Calculated properties

CoBa<sub>2</sub>O<sub>3</sub> in P-1 | r²SCAN+U | net magnetization 0.0 μB/atom
NiSc<sub>3</sub>Si<sub>6</sub> in Amm2 | DFT (r2SCAN) | net magnetization 0.0 μB/atom
Ir<sub>3</sub>Os<sub>2</sub>Ta<sub>3</sub>Zr<sub>2</sub> in Immm | DFT-PBE | net magnetization 0.0 μB/atom
VUF<sub>6</sub> in R-3 | r²SCAN+U | net magnetization 0.6 μB/atom
Mn<sub>2</sub>MgSr<sub>2</sub>Sb<sub>2</sub>O<sub>2</sub> in I4/mmm | DFT (r2SCAN) | net magnetization 0.0 μB/atom
Sr<sub>2</sub>SiO<sub>4</sub> in I4/mmm | r²SCAN+rVV10 | net magnetization 0.0 μB/atom
EuH<sub>2</sub>S<sub>2</sub> in P-3m1 | r²SCAN+rVV10 | net magnetization 1.4 μB/atom
Os<sub>3</sub>Ta<sub>2</sub>TiSi<sub>3</sub> in Ima2 | DFT-PBE | net magnetization 0.0 μB/atom
In<sub>2</sub>Rh<sub>3</sub>S<sub>2</sub> shandite | DFT (r2SCAN) | net magnetization 0.0 μB/atom
CuNa<sub>2</sub>KGe<sub>4</sub> in Pmmn | DFT-PBE | net magnetization 0.0 μB/atom
Co<sub>15</sub>Mg<sub>2</sub>Lu<sub>2</sub> in P-3m1 | DFT (r2SCAN) | net magnetization 1.3 μB/atom
Mn<sub>2</sub>BaSiP in P4/mmm | DFT (r2SCAN) | net magnetization 0.0 μB/atom
Ti<sub>3</sub>Zr<sub>2</sub>SiSb<sub>3</sub> in P6<sub>3</sub>/mcm | r²SCAN+rVV10 | net magnetization 0.0 μB/atom
TaLiN<sub>2</sub> in P-3m1 | DFT (r2SCAN) | net magnetization 0.0 μB/atom
NiNaKH<sub>6</sub> in F-43m | DFT-PBE | net magnetization 0.0 μB/atom
RbMnTe2 in I-4m2 | DFT-PBE | net magnetization 1.0 μB/atom
La<sub>2</sub>O<sub>2</sub>S in I4/mmm | DFT-PBE | net magnetization 0.0 μB/atom
TaLuSr<sub>2</sub>N<sub>4</sub> in P2/m | hybrid DFT (HSE06) | net magnetization 0.0 μB/atom
Mn7O8 in P-42m | r²SCAN+U | net magnetization 0.2 μB/atom
2H-PbI<sub>2</sub> | HSEsol | net magnetization 0.0 μB/atom
TlNaCs<sub>2</sub>H<sub>6</sub> in Fm-3m | PBE0 | net magnetization 0.0 μB/atom
CaBaLi<sub>2</sub>N<sub>2</sub> in P-4m2 | DFT (r2SCAN) | net magnetization 0.0 μB/atom
Cr2O3F in Cmcm | r²SCAN+U | net magnetization 0.8 μB/atom
IrFeGe in F-43m | DFT-PBE | net magnetization 1.0 μB/atom
Pb2LaF7 in R-3m | r²SCAN+rVV10 | net magnetization 0.0 μB/atom
Rh<sub>2</sub>Sr<sub>3</sub>O<sub>7</sub> in I4/mmm | DFT (r2SCAN) (remark: the magnetic order is undecided) | net magnetization 0.2 μB/atom
InNa<sub>2</sub>SbS<sub>4</sub> in R-3m | DFT (r2SCAN) | net magnetization 0.0 μB/atom
LiCaC2N in Cmc21 | DFT-PBEsol | net magnetization 0.0 μB/atom
quartz-type BPO<sub>4</sub> | DFT (r2SCAN) | net magnetization 0.0 μB/atom
K3Nb(O2)4 in I-42m | DFT (r2SCAN) | net magnetization 0.0 μB/atom
FeRb<sub>2</sub>I<sub>4</sub> in P2<sub>1</sub> | DFT (r2SCAN) | net magnetization 0.0 μB/atom
Mn2Be12C7 in R-3 | DFT (r2SCAN) | net magnetization 0.0 μB/atom